crystal & symmetry & system & theory & remark & result \\
\hline
the gas-phase ion-pair formation e⁻ + MoO2(OEt) → MoO2⁻ + OEt⁺ (rearranged) + e⁻ & - & - & PBE0-D3(BJ)//ωB97X-D3(BJ) & not checked against measurements & thermochemical threshold E$_{th}$(0 K) 8.65 eV \\
CH3CH adsorbed on Al/Co-terminated CoAl(110) & - & - & RPBE//rev-vdW-DF2 & the same calculation in rev-vdW-DF2 missed its lab check & energy of formation from CH$_{4}$(g) and H$_{2}$(g) 1.98 eV \\
aqueous half-reaction [Co(C2H8N2)(H2O)4]³⁺ + e⁻ ⇌ [Co(C2H8N2)(H2O)4]²⁺ & - & ligand, in any protonation state: ethylenediamine & ωB97M-V/SMD//B3LYP-D4 with no outer waters and a literature proton hydration energy & this method missed its lab check; the method's mean absolute error on like measurements is 0.49 V & standard electrode potential vs SHE 1.92 V \\
process MoO(NH$_{3}$)Cl$_{2}$(a) → MoO(HCl)(NH$_{2}$)Cl(a) on a β-Mo$_{2}$N(001) slab terminated by Mo/N & - & - & optB88-vdW//rev-vdW-DF2 & the same calculation in rev-vdW-DF2 missed its lab check; only an estimate, as no saddle converged & reaction barrier measured from the adsorbed reactant 2.00 eV \\
B/P co-doped amorphous silica (3 B and 2 P per 14 Si, Si$_{28}$B$_{6}$P$_{4}$O$_{75}$ supercell) & - & reaction B-O + HF → B-F + H-O of one molecule with one B-O bond, at one 1.37 Å bond picked for a low transition state, with the attacked B bonded to 3 O, and the leaving O to 1 B and 1 Si at an angle of 127° to the bond, at the transition state & r2SCAN+rVV10 & the glass is a bond-switching model & partial-Hessian imaginary frequency (remaining host atoms fixed) 899 cm-1; r(B_attacked–O_leaving) 1.53 angstrom; distance of the molecule's fluorine atom from the attacked boron atom 1.70 angstrom; internuclear distance r from the transferred H to the F of the attacking molecule 1.16 angstrom; O(leaving)–H(transferred) distance 1.23 angstrom \\
diamond-cubic Ge & Fd-3m & Cl migration by the interstitial mechanism, path: the lowest for long-range travel, charge +1 & hybrid DFT (HSE06) & - & migration barrier 1.79 eV \\
gas-phase ion-pair formation e⁻ + Ni(CO)2(NMe3) → Ni(CO)2⁻ + NMe3⁺ + e⁻ & - & - & PBE0-D3(BJ)//ωB97X-D3(BJ) & not checked against measurements; the double hybrid and the other functionals disagree & thermochemical threshold E$_{th}$(0 K) 7.90 eV \\
Si(100) (2×1) surface with two H per dimer, one on each dimer atom & - & reaction Si-H* + MoO2Cl2 → Si-MoO2Cl* + HCl (ligand exchange on a hydrogen-ended surface), cell cross-section 1.18 nm² parallel to the surface & r2SCAN+rVV10 & - & ZPE(TS) − ZPE(adsorbed state) -0.10 eV; change in the transition-state energy on including ZPE, versus separated reactants -0.08 eV; zero-point energy correction to the adsorption energy before reaction 0.02 eV; zero-point vibrational energy (ZPVE) correction to the reaction energy between separated reactants and separated products -0.05 eV \\
pre-reactive complex for the protonolysis reaction BBr$_{3}$ + N$_{2}$H$_{4}$ → BBr$_{2}$NHNH$_{2}$ + HBr in the gas phase & - & spin multiplicity 1 & PBE0-D3(BJ)//ωB97X-D3(BJ) & not checked against measurements & ΔH(298 K) relative to separated reactants -145.0 kJ mol⁻¹ \\
the aqueous reaction CH3C(O)OOH + SnH3(GeH3) → CH3COOH + SnH3(OGeH3) & - & undissociated molecules at 1 mol/L in pure water, no explicit solvent & PBE0-D3(BJ)/SMD//B3LYP-D4 & checked against only a few measurements & Δ$_{r}$G(25 °C) -315.0 kJ mol⁻¹ \\
Σ5 (430)_1/(100)_2 ATGB (rotation axis [001]) in FCC Cu & - & - & DFT (PBEsol) & the same calculation in r2SCAN missed its lab check & grain boundary formation energy 1.058 J/m2 \\
the gas-phase reaction RhCp(CO)(NMe3) → RhCp(CO) + NMe3 & - & - & a collision-limit estimate on ωB97M(2)//PBE0-D3(BJ) & not checked against measurements; a ground state's spin is unsure & log10(k∞,max/s⁻¹) at 200 °C 1.7; log10(k∞,max/s⁻¹) at 300 °C 4.7; log10(k∞,max/s⁻¹) at 400 °C 6.9 \\
clean RuAl(110) & - & C atom (bonded to 3 H and Ga) of intact adsorbed GaMe3, at a coverage of 1.00/nm² & PBEsol ΔSCF on r2SCAN+rVV10 geometries & not checked against measurements; at best metastable, as a reacted form is lower & work-function-corrected C 1s BE shift (adsorbate-free surface Φ added) relative to C coordinated to 3 H and one Ga in trimethylgallium (TMG) vapor -1.57 eV \\
P21/c monoclinic phase of ZrO$_{2}$ with Sn dopants occupying 12.5% of cation sites & - & 0 GPa, Zr$_{28}$Sn$_{4}$O$_{64}$ quasirandom supercell, single configuration & DFT (r2SCAN) & not checked against measurements & average ion-clamped dielectric constant ε$_{∞}$ 4.80 \\
third intermediate in the aqueous cleavage of the Si-N bond of Si(NH2)2F-NHSiH3 (a cluster model of silicon nitride) by HF & - & 6 further explicit waters, etchant at 1 mol/L, associative path; at this point: adduct & ωB97M-V/SMD//B3LYP-D4 & - & Wiberg bond order between the central Si and the leaving N 0.67; IAO atomic charge at the Si centre 1.84 e; intrinsic atomic orbital (IAO) charge of the departing nitrogen -1.20 e; Wiberg bond order of the new Si–O bond 0.44 \\
amorphous SiOCN with 11% H (modelled as Si40O40N18C10H14) & - & one NO molecule, at one cell's bottleneck, in a ring of 9 Si, 2 C, 4 N and 3 O atoms, centred 1.96 Å from the nearest atom of the undisturbed glass, closest contact N to H 2.33 Å & r2SCAN+rVV10 & the glass is a bond-switching model; the search can miss sites where the gas takes an electron or reacts & hop distance over the barrier 4.6 angstrom; greatest start-to-end displacement of an atom of the glass matrix in the activated hop 0.5 angstrom; barrier height of that single hop above the higher of its two minima, at coarser numerical settings 0.37 eV; single-jump E$_{a}$ from the more stable side (coarser settings) 0.90 eV \\
alpha-quartz silica & P3$_{2}$21 & vacant O site adjacent to a C substitutional on Si, charge -1, spin 1/2, about C1 symmetry, nucleus: C with 2 O at 1.35 to 1.38 Å and 1 Si at 1.87 Å, part of the defect and with the most spin & r2SCAN on HSE06 geometries & - & local spin population from Voronoi analysis 0.693 electrons \\
the reaction AlH3Cl* + TaCl4* → TaHCl4* + AlH2Cl* on Al-terminated Al3Ta(110) & - & - & rev-vdW-DF2 & a lower path, on which other bonds change too, may exist & Al-H separation at the saddle point for the dissociating bond 2.56 angstrom; H-Ta bond length in the transition state (forming bond) 2.74 angstrom; magnitude of the TS imaginary frequency with the slab atoms held fixed 375 cm-1; Bader charge on the adsorbate in the transition state (net) -2.79 e; ZPE difference between transition state and initial state -0.02 eV \\
HfSiO$_{4}$ (hafnium silicate) & I4$_{1}$/amd & Ti substitutional on Si & DD-RSH-CAM & less sure for a partly filled d or f shell; the carriers may be the host's own; a charge may not be stable; this method missed its lab check & charge-state transition level (0/2+) referenced to the VBM 1.09 eV; charge-state transition level (0/2+) under the CBM 7.77 eV; charge-state transition level (2−/−) referenced to the VBM 8.10 eV; charge-state transition level (2−/−) under the CBM 0.76 eV \\
clean TiN(100) & - & Cl atom (bonded to Ti of the surface; one of 2 alike) of the adsorbed product of the step MoO2Cl* → MoO2* + Cl* (earlier: MoO2Cl2 dissociates at its bond to Cl), at a coverage of 0.86/nm² & PBEsol ΔSCF on r2SCAN+rVV10 geometries & its lab check passed, but had no case like this; the product may have lower forms & Fermi-referenced Cl 2p3/2 XPS binding energy calibrated to a single measured peak 197.91 eV \\
Ta(NH$_{3}$)Cl$_{3}$* → Ta(NH$_{2}$)Cl$_{3}$* + H* on the N-terminated ε-TaN(10-11) surface & - & - & harmonic transition-state theory on rev-vdW-DF2 & this method missed its lab check on barriers; further bonds break past the saddle & log10 k$_{fwd}$ (s⁻¹) at 200 °C 6.7; log10 k$_{fwd}$ (s⁻¹) at 300 °C 7.7; log10 k$_{fwd}$ (s⁻¹) at 400 °C 8.4; log10 k$_{b}$ (s⁻¹ per site, unit coverages) at 300 °C -3.6 \\
substitutional F at the O site in a-InGaZnO with In:Ga:Zn = 2:2:1 & - & site-averaged, E$_{F}$ at the CBM, relative to ½F$_{2}$ and ½O$_{2}$ & DFT (r2SCAN) & a learned potential made the glass; not checked against measurements; some sites trap no further electrons; some of its traps are shallow in r2SCAN, and may ionise in a larger cell & charged-state formation energy (q = -1) 0.60 eV \\
beta-silicon nitride & P6$_{3}$/m & Ge substitutional on N, on N bonded to 3 Si at 1.73 Å on average, magnetization 1 μB per cell at charge 0 and 0 μB per cell at charge -1, not the lowest-energy form at charge -1 & DFT (r2SCAN) & one charge is never the lowest (negative U); this method missed its lab check & charge-state transition level (−/0) referenced to the VBM 3.57 eV; charge-state transition level (−/0) under the CBM 1.41 eV \\
one Na atom on a freestanding ML h-BN membrane with a single N-site vacancy (V_N) & - & - & HSE06+rVV10 on r2SCAN+rVV10 geometries & not checked against measurements & E$_{b}$(top→bottom) through the sheet, referenced to the landing site 4.75 eV; activation energy for passing through the sheet from below, starting from the landing site 4.75 eV \\
gas-phase dissociative ionization e⁻ + Cu(dmap) → Cu⁺ + dmap + 2 e⁻ & - & dmap: 1-dimethylamino-2-propoxo & r2SCAN-D4//ωB97X-D3(BJ) & not checked against measurements & thermochemical threshold E$_{th}$(0 K) 11.17 eV \\
wurtzite aluminum nitride & P6$_{3}$mc & vacant Al site adjacent to a Be substitutional on Al, net spin moment: 2 μB for charge +2, 1 μB for charge +1 & DD-r2SCAN + one-dimensional multiphonon theory with HSE06 coupling & the same atoms are lower as another defect; such values missed their lab check badly, and real capture can be far faster & hole-capture cross section of the +1 charge state at 300 K, direct multiphonon process 7.1e-19 cm² \\
Si-terminated NbSi$_{2}$(10-12) slab with As substituted at one Si site 1.9 Å below the surface & - & - & r2SCAN+rVV10 on rescaled rev-vdW-DF2 geometries & the same calculation in rev-vdW-DF2 missed its lab check on pure metals & E$_{form}$(As_Si) with respect to AsH$_{3}$(g) − 3/2 H$_{2}$(g) and solid Si -0.49 eV; ΔE$_{seg}$ (this site minus the equivalent site at 4.1 Å depth) -0.09 eV \\
amorphous In$_{2}$O$_{3}$ & - & O atom (bonded to 4 In; 3.03 Å from the defect) at an O vacancy holding one H (charge -1; as H on metal; the missing O was bonded to 3 In; nearest metals In at 2.1 Å, In at 2.4 Å, In at 2.5 Å, In at 3.2 Å and In at 3.6 Å) & HSE06 on r2SCAN geometries & such values missed their lab check; a learned potential made the glass; it may ionize in a larger cell; metals trap two of the electrons, and in HSE06 such forms are almost never as stable as charge +1; includes a lasting rearrangement of the glass & ¹⁷O NMR quadrupolar coupling parameter C_Q -2.92 MHz \\
P(CH3)3 adsorbed on Al-terminated θ-CuAl2(001) & - & - & detailed balance with unit sticking on RPBE//rev-vdW-DF2 & the same calculation in rev-vdW-DF2 missed its lab check on binding energies & log10 k$_{des}$ (s⁻¹) at 200 °C 11.8; log10 k$_{des}$ (s⁻¹) at 300 °C 12.5; log10 k$_{des}$ (s⁻¹) at 400 °C 12.9 \\
Ge-doped, O-deficient polar orthorhombic Pca2_1 Hf$_{0.5}$Zr$_{0.5}$O$_{2}$ with Ge on 3.12% of cation sites and uncompensated vacancies on 3.12% of O sites & - & stress-free, single Zr$_{16}$Hf$_{15}$GeO$_{62}$ special quasirandom structure, collective polarization reversal through the Pbcm intermediate with oxygen crossing the cation planes & r2SCAN+rVV10 & - & V/N$_{cation}$ at the transition state 32.62 Å^3; calculated energy band gap (at the transition state) 2.5 eV \\
the Si-terminated fluorite CoSi2(111) / 7 atomic planes of Ta-terminated rock-salt TaN(111) / Si-terminated fluorite CoSi2(111) junction & - & listed from the bottom up, matched at 9:13:9 surface cells, strained by up to 0.4%, each crystal's close-packed rows turned from the last one's by 14° then 14°, the two leads aligned & RPBE & the same calculation in r2SCAN missed its lab check; an idealized interface; a lower structure may exist & work of adhesion between TaN and upper CoSi$_{2}$ 2.81 J/m2 \\
reactant complex (RC) for Al(CH$_{3}$)$_{3}$ + SiF(OSiH$_{3}$)$_{3}$ → Al(CH$_{3}$)$_{2}$F + Si(CH$_{3}$)(OSiH$_{3}$)$_{3}$ in the gas phase & - & singlet; second reactant: a molecular model of a fluoride; surface modeled: silica & PW6B95-D3(BJ)//ωB97X-D3(BJ) & not checked against measurements & ΔH(298 K) relative to separated reactants -55.0 kJ mol⁻¹ \\